Calculated properties

When a Zn atom (with a share of the trapped electrons; neighbours O at 1.90 and 2.11 Å; H at 1.60 Å; nearest metal Zn at 2.88 Å; 1.6 Å from the defect) at an O vacancy with one H 2.3 Å away (charge -1; as H on metal; the missing O was bonded to 1 In and 4 Zn; the metals nearest to the vacant site are Zn at 1.5 Å, Zn at 1.7 Å, Zn at 2.0 Å, Zn at 2.4 Å and In at 2.4 Å) in a-In-Zn-O (cation ratio In:Zn = 1:5) is calculated with DFT-r2SCAN (remark: not checked against measurements; a learned potential made the glass; it may ionize in a larger cell; metals trap two of the electrons, and in HSE06 such forms are almost never as stable as charge +1; without the cell's charged background, about 0.2 eV higher per unit of positive charge; with the core hole its sign may differ), the initial-state zinc 1s core-electron binding energy minus its mean value in the film without defects is 1.50 eV and the Zn 1s binding energy shift in the initial-state approximation, relative to the same atom without the defect is 0.47 eV.
We ran DFT-r2SCAN on a Zn atom (bonded to 4 O; 3.33 Å from the defect) at an O vacancy (charge +2; the missing O was bonded to 3 Zn; nearest metals Zn at 2.1 Å, Zn at 2.7 Å, Zn at 2.7 Å, Ga at 3.2 Å and Zn at 3.3 Å) in amorphous Ga-Zn oxide (Ga:Zn = 1:2) (remark: not checked against measurements; a learned potential made the glass; includes a lasting rearrangement of the glass; without the cell's charged background, about 0.2 eV higher per unit of positive charge; with the core hole its sign may differ) and found that its initial-state zinc 1s core-electron binding energy minus its mean value in the film without defects is 0.08 eV and its Zn 1s binding energy shift in the initial-state approximation, relative to the same atom without the defect is 0.20 eV.
When a Zn atom (bonded to 3 O; 3.77 Å from the defect) at an O vacancy (charge +2; the missing O was bonded to 4 Zn; nearest metals Zn at 2.1 Å, Zn at 2.4 Å, Zn at 2.6 Å, Zn at 3.0 Å and Ga at 3.2 Å) in a-Ga-Zn-O (cation ratio Ga:Zn = 1:5) is calculated with DFT-r2SCAN (remark: not checked against measurements; a learned potential made the glass; includes a lasting rearrangement of the glass; without the cell's charged background, about 0.2 eV higher per unit of positive charge; with the core hole its sign may differ), the initial-state zinc 1s core-electron binding energy minus its mean value in the film without defects is 0.82 eV and the Zn 1s binding energy shift in the initial-state approximation, relative to the same atom without the defect is 0.01 eV.
We ran DFT-r2SCAN on a Zn atom (bonded to 4 O; 3.53 Å from the defect) at an O vacancy holding one H (charge -1; as H on metal; the missing O was bonded to 2 In and 2 Zn; nearest metals In at 1.6 Å, In at 2.0 Å, Zn at 2.1 Å, Zn at 3.2 Å and Zn at 3.5 Å) in amorphous In-Ga-Zn oxide (In:Ga:Zn = 5:1:3) (remark: not checked against measurements; a learned potential made the glass; metals trap two of the electrons, and in HSE06 such forms are almost never as stable as charge +1; without the cell's charged background, about 0.2 eV higher per unit of positive charge; with the core hole its sign may differ) and found that its initial-state zinc 1s core-electron binding energy minus its mean value in the film without defects is 0.17 eV and its Zn 1s binding energy shift in the initial-state approximation, relative to the same atom without the defect is -0.02 eV.
When a Zn atom (bonded to 4 O; 3.78 Å from the defect) at an O vacancy holding two H (charge 0; as two H on metals; the missing O was bonded to 3 In and 1 Zn; nearest metals In at 2.0 Å, Zn at 2.3 Å, In at 2.5 Å, In at 2.5 Å and Zn at 2.6 Å) in amorphous In-Ga-Zn oxide (In:Ga:Zn = 2:1:3) is calculated with DFT-r2SCAN (remark: not checked against measurements; a learned potential made the glass; with the core hole its sign may differ), the initial-state zinc 1s core-electron binding energy minus its mean value in the film without defects is 0.23 eV and the Zn 1s binding energy shift in the initial-state approximation, relative to the same atom without the defect is -0.03 eV.
When a Zn atom (bonded to 4 O; 2.58 Å from the defect) at interstitial H (charge -1; as a hydroxyl; nearest metals Ga at 2.5 Å, Zn at 2.6 Å, Ga at 2.7 Å, Zn at 2.7 Å and Zn at 2.9 Å) in amorphous Ga-Zn oxide (Ga:Zn = 2:1) is calculated with DFT-r2SCAN (remark: not checked against measurements; a learned potential made the glass; metals trap two of the electrons; includes a lasting rearrangement of the glass; without the cell's charged background, about 0.2 eV higher per unit of positive charge; with the core hole its sign may differ), the initial-state zinc 1s core-electron binding energy minus its mean value in the film without defects is -0.49 eV and the Zn 1s binding energy shift in the initial-state approximation, relative to the same atom without the defect is -0.07 eV.
We ran DFT-r2SCAN on a Zn atom (neighbours O at 1.95, 1.99, 2.04 and 2.07 Å; nearest metal Zn at 2.81 Å; 2.44 Å from the defect) at interstitial H (charge +1; as a hydroxyl; nearest metals Zn at 2.4 Å, Zn at 2.4 Å, Zn at 2.5 Å, Zn at 2.5 Å and In at 3.0 Å) in a-In-Zn-O (cation ratio In:Zn = 1:3) (remark: not checked against measurements; a learned potential made the glass; includes a lasting rearrangement of the glass; without the cell's charged background, about 0.2 eV higher per unit of positive charge; with the core hole its sign may differ) and found that its initial-state zinc 1s core-electron binding energy minus its mean value in the film without defects is 0.08 eV and its Zn 1s binding energy shift in the initial-state approximation, relative to the same atom without the defect is 0.35 eV.
When a Zn atom (neighbours O at 1.88, 1.91, 2.03 and 2.17 Å; nearest metal In at 3.05 Å; 3.6 Å from the defect) at an O vacancy (charge +2; the missing O was bonded to 3 In; nearest metals In at 2.1 Å, In at 2.5 Å, In at 2.8 Å, Zn at 3.0 Å and Zn at 3.3 Å) in a-In-Zn-O (cation ratio In:Zn = 2:1) is calculated with DFT-r2SCAN (remark: not checked against measurements; a learned potential made the glass; includes a lasting rearrangement of the glass; without the cell's charged background, about 0.2 eV higher per unit of positive charge; with the core hole its sign may differ), the initial-state zinc 1s core-electron binding energy minus its mean value in the film without defects is 0.04 eV and the Zn 1s binding energy shift in the initial-state approximation, relative to the same atom without the defect is -0.31 eV.
We ran DFT-r2SCAN on a Zn atom (bonded to 4 O; 2.98 Å from the defect) at an O vacancy (charge 0; the missing O was bonded to 1 In, 1 Ga and 1 Zn; nearest metals Ga at 1.7 Å, Zn at 1.9 Å, In at 2.4 Å, Zn at 3.0 Å and Zn at 3.5 Å) in amorphous 4:2:3 indium-gallium-zinc oxide (remark: not checked against measurements; a learned potential made the glass; with the core hole its sign may differ) and found that its initial-state zinc 1s core-electron binding energy minus its mean value in the film without defects is 0.52 eV and its Zn 1s binding energy shift in the initial-state approximation, relative to the same atom without the defect is 0.14 eV.
We ran DFT-r2SCAN on a Zn atom (bonded to 4 O; 4.00 Å from the defect) at an O vacancy (charge 0; the missing O was bonded to 1 In, 1 Ga and 2 Zn; nearest metals In at 1.6 Å, Ga at 1.9 Å, Zn at 2.1 Å, Zn at 2.1 Å and Zn at 3.5 Å) in amorphous 1:3:6 indium-gallium-zinc oxide (remark: not checked against measurements; a learned potential made the glass; with the core hole its sign may differ) and found that its initial-state zinc 1s core-electron binding energy minus its mean value in the film without defects is -0.19 eV and its Zn 1s binding energy shift in the initial-state approximation, relative to the same atom without the defect is 0.10 eV.
We ran DFT-r2SCAN on a Zn atom (bonded to 4 O; 2.88 Å from the defect) at an O vacancy (charge 0; the missing O was bonded to 2 In and 2 Ga; nearest metals In at 1.9 Å, Ga at 2.1 Å, Ga at 2.2 Å, In at 2.4 Å and Zn at 2.9 Å) in amorphous 2:1:2 indium-gallium-zinc oxide (remark: not checked against measurements; a learned potential made the glass; it may ionize in a larger cell; with the core hole its sign may differ) and found that its initial-state zinc 1s core-electron binding energy minus its mean value in the film without defects is 0.45 eV and its Zn 1s binding energy shift in the initial-state approximation, relative to the same atom without the defect is 0.09 eV.
We ran DFT-r2SCAN on a Zn atom (bonded to 4 O; 2.81 Å from the defect) at interstitial H (charge -1; as H on metal; nearest metals Zn at 1.6 Å, Zn at 1.7 Å, In at 2.8 Å, Zn at 2.8 Å and Zn at 3.3 Å) in a-In-Zn-O (cation ratio In:Zn = 1:2) (remark: not checked against measurements; a learned potential made the glass; usually not the lowest form at this charge; without the cell's charged background, about 0.2 eV higher per unit of positive charge; with the core hole its sign may differ) and found that its initial-state zinc 1s core-electron binding energy minus its mean value in the film without defects is 0.06 eV and its Zn 1s binding energy shift in the initial-state approximation, relative to the same atom without the defect is -0.01 eV.
When a Zn atom (bonded to 4 O; 3.74 Å from the defect) at an O vacancy holding two H (charge 0; as two H on metals; the missing O was bonded to 3 In and 1 Zn; nearest metals Zn at 1.9 Å, In at 2.1 Å, In at 2.2 Å, In at 2.8 Å and In at 3.0 Å) in a-In-Zn-O (cation ratio In:Zn = 1:1) is calculated with DFT-r2SCAN (remark: not checked against measurements; a learned potential made the glass; with the core hole its sign may differ), the initial-state zinc 1s core-electron binding energy minus its mean value in the film without defects is 0.31 eV and the Zn 1s binding energy shift in the initial-state approximation, relative to the same atom without the defect is -0.04 eV.
When a Zn atom (bonded to 3 O and 1 H; to 4 O without the defect; 1.87 Å from the defect) at an O vacancy holding one H (charge +1; as H on metal; the missing O was bonded to 1 Ga and 2 Zn; nearest metals Ga at 1.9 Å, Zn at 1.9 Å, Zn at 2.5 Å, Ga at 3.3 Å and Zn at 3.4 Å) in amorphous 1:1:2 indium-gallium-zinc oxide is calculated with DFT-r2SCAN (remark: not checked against measurements; a learned potential made the glass; without the cell's charged background, about 0.2 eV higher per unit of positive charge; with the core hole its sign may differ), the initial-state zinc 1s core-electron binding energy minus its mean value in the film without defects is 0.66 eV and the Zn 1s binding energy shift in the initial-state approximation, relative to the same atom without the defect is 1.10 eV.
When a Zn atom (bonded to 4 O; to 5 O without the defect; 2.21 Å from the defect) at an O vacancy (charge 0; the missing O was bonded to 1 In, 1 Ga and 2 Zn; nearest metals In at 1.7 Å, Zn at 1.9 Å, Zn at 2.2 Å, Ga at 2.6 Å and In at 3.6 Å) in amorphous 3:2:1 indium-gallium-zinc oxide is calculated with DFT-r2SCAN (remark: not checked against measurements; a learned potential made the glass; includes a lasting rearrangement of the glass; with the core hole its sign may differ), the initial-state zinc 1s core-electron binding energy minus its mean value in the film without defects is 0.40 eV and the Zn 1s binding energy shift in the initial-state approximation, relative to the same atom without the defect is 0.49 eV.
We ran DFT-r2SCAN on a Zn atom (bonded to 4 O; 2.23 Å from the defect) at an O vacancy with one H 4.2 Å away (charge -1; as H on metal; the missing O was bonded to 2 In, 1 Ga and 1 Zn; the metals nearest to the vacant site are In at 1.6 Å, In at 2.0 Å, Zn at 2.2 Å, Ga at 3.3 Å and Ga at 3.4 Å) in a-InGaZnO4 (remark: not checked against measurements; a learned potential made the glass; metals trap two of the electrons, and in HSE06 such forms are almost never as stable as charge +1; without the cell's charged background, about 0.2 eV higher per unit of positive charge; with the core hole its sign may differ) and found that its initial-state zinc 1s core-electron binding energy minus its mean value in the film without defects is 0.05 eV and its Zn 1s binding energy shift in the initial-state approximation, relative to the same atom without the defect is 0.27 eV.
We ran DFT-r2SCAN on a Zn atom (bonded to 4 O; 3.50 Å from the defect) at interstitial H (charge +1; as a hydroxyl; nearest metals Zn at 2.4 Å, Zn at 2.4 Å, Zn at 2.4 Å, Zn at 2.7 Å and Ga at 2.7 Å) in a-Ga-Zn-O (cation ratio Ga:Zn = 1:1) (remark: not checked against measurements; a learned potential made the glass; without the cell's charged background, about 0.2 eV higher per unit of positive charge; with the core hole its sign may differ) and found that its initial-state zinc 1s core-electron binding energy minus its mean value in the film without defects is -0.11 eV and its Zn 1s binding energy shift in the initial-state approximation, relative to the same atom without the defect is -0.02 eV.
We ran DFT-r2SCAN on a Zn atom (bonded to 4 O; 3.95 Å from the defect) at an O vacancy with one H 3.7 Å away (charge -1; as H on metal; the missing O was bonded to 1 In, 1 Ga and 1 Zn; the metals nearest to the vacant site are In at 2.2 Å, In at 2.6 Å, Ga at 3.3 Å, Zn at 3.6 Å and Ga at 3.8 Å) in amorphous 2:1:1 indium-gallium-zinc oxide (remark: not checked against measurements; a learned potential made the glass; it may ionize in a larger cell; metals trap two of the electrons, and in HSE06 such forms are almost never as stable as charge +1; includes a lasting rearrangement of the glass; without the cell's charged background, about 0.2 eV higher per unit of positive charge; with the core hole its sign may differ) and found that its initial-state zinc 1s core-electron binding energy minus its mean value in the film without defects is -0.17 eV and its Zn 1s binding energy shift in the initial-state approximation, relative to the same atom without the defect is -0.11 eV.
When a Zn atom (bonded to 4 O; 3.53 Å from the defect) at interstitial H (charge -1; as H on metal; nearest metals Zn at 1.9 Å, In at 1.9 Å, Zn at 2.2 Å, Zn at 2.5 Å and Zn at 3.2 Å) in amorphous In-Ga-Zn oxide (In:Ga:Zn = 1:1:4) is calculated with DFT-r2SCAN (remark: not checked against measurements; a learned potential made the glass; usually not the lowest form at this charge; includes a lasting rearrangement of the glass; without the cell's charged background, about 0.2 eV higher per unit of positive charge; with the core hole its sign may differ), the initial-state zinc 1s core-electron binding energy minus its mean value in the film without defects is 0.10 eV and the Zn 1s binding energy shift in the initial-state approximation, relative to the same atom without the defect is -0.04 eV.
When a Zn atom (bonded to 4 O; 2.76 Å from the defect) at two interstitial H from a split H2 (charge 0; as one H on metal and a hydroxyl; the metals nearest to either H are Ga at 1.6 Å, Ga at 2.4 Å, Ga at 2.5 Å, Zn at 2.8 Å and Ga at 3.0 Å) in amorphous Ga-Zn oxide (Ga:Zn = 5:1) is calculated with DFT-r2SCAN (remark: not checked against measurements; a learned potential made the glass; with the core hole its sign may differ), the initial-state zinc 1s core-electron binding energy minus its mean value in the film without defects is -0.11 eV and the Zn 1s binding energy shift in the initial-state approximation, relative to the same atom without the defect is -0.08 eV.
When a Zn atom (bonded to 4 O; 3.48 Å from the defect) at interstitial H (charge -1; as H on metal; nearest metals In at 1.8 Å, Ga at 2.2 Å, Zn at 2.6 Å, Zn at 2.7 Å and Ga at 2.9 Å) in amorphous 5:1:6 indium-gallium-zinc oxide is calculated with DFT-r2SCAN (remark: not checked against measurements; a learned potential made the glass; usually not the lowest form at this charge; without the cell's charged background, about 0.2 eV higher per unit of positive charge; with the core hole its sign may differ), the initial-state zinc 1s core-electron binding energy minus its mean value in the film without defects is 0.91 eV and the Zn 1s binding energy shift in the initial-state approximation, relative to the same atom without the defect is 0.01 eV.
We ran DFT-r2SCAN on a Zn atom (bonded to 4 O; 3.00 Å from the defect) at an O vacancy (charge +2; the missing O was bonded to 2 In and 1 Ga; nearest metals In at 2.3 Å, Ga at 2.6 Å, In at 2.8 Å, Zn at 3.0 Å and In at 3.8 Å) in amorphous 4:1:1 indium-gallium-zinc oxide (remark: not checked against measurements; a learned potential made the glass; without the cell's charged background, about 0.2 eV higher per unit of positive charge; with the core hole its sign may differ) and found that its initial-state zinc 1s core-electron binding energy minus its mean value in the film without defects is -0.15 eV and its Zn 1s binding energy shift in the initial-state approximation, relative to the same atom without the defect is 0.04 eV.